First-principles data

LAK gives Al3 In1 Mg3 O12 Sc2 (space group Cm) (remark: doubtful: it includes the strain energy of another functional's geometry) an E_mix (ref. InAlMgO₄ and ScAlMgO₄, both R3m) of 9.000 meV/atom.